Computed values

## Ca2Cu2Ga [C2/c]
HSE results
density of states within about 0.2 eV of the Fermi level: 0.456 states/eV per atom